* Sr2YSbO6 (space group R-3): HSE computed bandgap 5.80 eV
* B2 PdCu (space group Pm-3m), Ge substituting for Cu, 1 in 16: PET-OMAD-S (machine-learned potential) substitution energy -1.93 eV
* Si2C (disilicon carbide) (space group Cm), point defect N_C (site 3 of 4), with 12.5% nitrogen: GGA-PBEsol average DOS within approximately ±0.4 eV of the Fermi level 0.178 states/eV per atom
* GaBiTe2 (space group R-3m): r²SCAN (remark: doubtful) directionally averaged hole effective mass (harmonic mean) 0.055 m₀
* PtCu2Al2 (space group P3m1), (11-20) surface, 8.1 Å film: HISS+SOC workfunction 4.73 eV
* Mg3Ag3Zn2 (space group Immm), (010) surface, 11.2 Å film: GGA-PBEsol workfunction 4.14 eV
* Sr3Au4Al2 (space group C2/m), neutral point defect Sr_i, 27-atom host supercell, chemical potentials taken from the elemental phases: HSE (remark: doubtful: it includes the strain energy of another functional's geometry) E_form 1.94 eV
* Ba2Mg3Zn (space group R-3m), Cu substituting for Mg, 1 in 12: GGA-PBEsol substitution energy 0.56 eV
* HfTi4NbN6 (space group Pm), Zr substituting for Ti (site 4 of 4), 1 in 8: GGA-PBEsol substitution energy 0.21 eV
* LaInAl (space group Pnma), neutral In vacancy, 24-atom cell: HSE average DOS within approximately ±0.4 eV of the Fermi level 0.558 states/eV per atom
* MoNiCu2(110) surface (space group P4mm), 7.3 Å slab: r2SCAN+rVV10 workfunction 4.50 eV
* PdAuCu2In4Sn8 (space group C2/m): PET-OMat-S (machine-learned potential) K0 48 GPa
* La3Pd2Ag (space group R-3c), neutral Ag-on-Pd antisite, 24-atom cell: rev-vdW-DF2 average DOS within approximately ±0.4 eV of the Fermi level 0.934 states/eV per atom
* Ba2GeO4 (space group Ama2): SevenNet-0 (machine-learned potential) formation enthalpy -2.47 eV atom⁻¹
* InSb5Te9 (space group Cm), sheet, N = 2 layers: HSE06+D3 cleavage energy 0.26 J/m2
* Ba2MgGa7 (space group P-4m2): MACE-MPA-0 (machine-learned potential) K0 42 GPa
* Ta3Nb4 (space group I4/mmm), W substituting for Ta (site 1 of 2), 1 in 15: GGA-PBEsol average DOS within approximately ±0.4 eV of the Fermi level 1.335 states/eV per atom
* Pb6Se5Te (space group C2/m), (010) surface, 19.6 Å film: HISS VBM depth below vacuum 4.89 eV
* HgMnF6 (space group R-3): PBEsol+DMFT maximum long-time d-shell magnetic moment in the paramagnetic phase 2.960 μB, largest instantaneous d-shell magnetic moment 3.108 μB
* Ba2HfS2Se2 (space group I4/mmm): r2SCAN+rVV10 V/N 28.5 Å³ per atom
* SrAl (space group Cmcm), point defect Cd_Al (4-fold site), substitution level 1/16: r²SCAN substitution energy -0.20 eV
* Ti4Mo3 (space group Cm), (010) surface, 7.9 Å film: GGA-PBEsol average DOS within approximately ±0.2 eV of the Fermi level 1.237 states/eV per atom
* Ba2UZnO6 (space group Fm-3m), Sr substituting for Ba, 1 in 8: HSE computed largest energy gap near the Fermi level 3.717 eV, computed E_gap (HOMO-LUMO) 3.717 eV
* Ba2Au6Ge3(10-10) surface (space group P-62m), 13.6 Å slab: r²SCAN mean nearest-neighbour (NN) spacing 2.688 Å, height difference between the highest and lowest nuclei in the film 11.59 Å, minimum interatomic distance 2.510 Å
* SnGe3(100) surface (space group C2), hydrogen-terminated film, 10.4 Å thick: HISS computed bandgap 1.44 eV
* Zr2PdNiCu2Ga2 (space group P-4m2), point defect Al_Ga, substitution level 1/8: BEEF-vdW (remark: doubtful: it includes the strain energy of another functional's geometry) substitution energy -0.32 eV
* CaY3 (space group P63/mmc): MGGAC average DOS within approximately ±0.2 eV of the Fermi level 2.086 states/eV per atom
* RhCo2Ni (space group P4mm): SevenNet-l3i5 (machine-learned potential) G_Hill 80.17 GPa, Young's modulus E in the Hill approximation 214.5 GPa, second-order elastic constant C11 376.2 GPa, second-order elastic constant C12 102.8 GPa, second-order elastic constant C13 197.1 GPa, second-order elastic constant C33 243.1 GPa
* Ga2AlAs3 (space group Cc): HSE formation enthalpy -0.51 eV atom⁻¹
* MnFe2Co2 (space group P3m1), point defect Ga_Fe (next to 9 Fe and 3 Mn), with 25% gallium: r²SCAN average DOS within approximately ±0.4 eV of the Fermi level 0.818 states/eV per atom, spin polarisation in the vicinity of the Fermi level -61.70 %, total spin moment per cell 22.53 μB, maximum local spin moment 3.601 μB
* Ca2Fe2Ge2N(010) surface (space group C2/m), 3.9 Å slab: HSE (remark: doubtful: it includes the strain energy of another functional's geometry) γ_surf 1.30 J/m2
* Nb2Rh3Zn(110) surface (space group P4/mmm), 8.1 Å slab: r²SCAN workfunction 4.53 eV